crystal & case & theory & remark & result \\
\hline
substitutional silicon on the hafnium site in a monoclinic HfO$_2$(010) capacitor with two W(110) electrodes and 5.6 extra oxygen atoms per square nanometer & interface 1, 2.0 Å from the electrode's outer plane, site bound to 6 O, 9.4×10¹³ /cm² & HSE06 hybrid DFT & one site in one model; includes another atom's leaving its site; includes a wider rearrangement of the stack; a hybrid's energy for a metal is a doubtful reference; not checked against measurements & defect formation energy at the Fermi level of the electrode, relative to Si and hcp Hf 2.97 eV \\
oxygen vacancy in TiN(001)/m-HfO$_2$(010)/TiN(001) stack (+3.7 O/nm²) & 2.0 Å from the outermost electrode layer at interface 1, site with 2 Hf + 1 Ti nearest neighbours, areal density 9.4×10¹³ cm⁻² & DFT (PBEsol) & one site in one model; only metastable here; includes a wider rearrangement of the stack; not checked against measurements & E^f at E$_F$ of the metal electrode, vs. O$_2$ molecules 5.40 eV; gettering energy of this site's O into the electrode on an inner N site, the N moving towards the interface or into it (negative if exothermic) 6.00 eV; E$_{scav}$(O), this site → pre-existing V_N in the electrode (negative = exothermic) 1.34 eV; ΔE for O transfer from this site to the nearest interface (negative = exothermic) 3.35 eV \\